DFT results

formula & symmetry & theory & magnetization M [μ_B/atom] \\
\hline
Ag2 Na4 O1 & I4/mmm & r²SCAN & 0.00 \\
Be1 Ga2 Pt2 & P3̄m1 & GGA-PBEsol & 0.00 \\